At the HSE06 level, α-tin tungstate shows a calculated min. direct gap of 2.41 eV, a calculated E$_g$^SOC of 2.31 eV, a ρ of 7.31 g/cc and a signed distance to the hull of all other phases (positive above) of 11 meV per atom. In the lab, it shows a band gap of 1.7 eV (α, orthorhombic). In the lab, SnWO4 (β, P213) shows an optical gap of 2.91 eV (powder, microcubes).
At the r²SCAN level, La$_2$O$_5$Sr$_2$ in C2/m shows a formation energy per atom of -3.31 eV/atom.
At the r2SCAN+rVV10 level, NbSe$_2$V$_2$ in I4/mmm shows a calculated E$_g$ of 0.00 eV.
At the r2SCAN+rVV10 level, Sb$_4$Ta$_3$ in P6$_3$/m shows a magnetization M of 0.00 μ_B/atom.
At the r2SCAN+U+rVV10 level, VI3 in P42/m shows an average volume per atom of 37.0 Å³ per atom.
At the r2SCAN+rVV10 level, AlBiSi$_2$ in C2/m (no spin) shows an average volume per atom of 22.8 Å³ per atom.
At the r²SCAN level, NaO$_4$RbRu in Pnna shows a largest site-resolved magnetic moment of 0.81 μB, a μ_0M_s of 0.00 T and a ferromagnetic stabilization energy relative to the lowest competing magnetic order of -50 meV per magnetic atom.
At the r²SCAN level, La$_2$Li$_3$O$_{12}$V$_4$ in P4$_2$/mmc shows a compression modulus of 185 GPa.
At the r2SCAN+U+rVV10 level, AsInMnO$_5$ in P$\bar{1}$ shows a formation energy per atom of -1.80 eV/atom.
At the AFQMC on cohesion (with the RPA's size correction) level, HgSe$_2$Zn in R3m shows a cohesive energy from auxiliary-field quantum Monte Carlo of 2.33 eV/atom and a fraction of the cohesive energy due to electron correlation of 49 %.
According to r2SCAN+rVV10, Ag$_4$P$_3$ in C2/m has a magnetization M of 0.00 μ_B/atom.
At the r²SCAN level, CsCu$_4$F$_{12}$K(100) surface in I$\bar{4}$m2 shows an ionisation energy of 7.16 eV.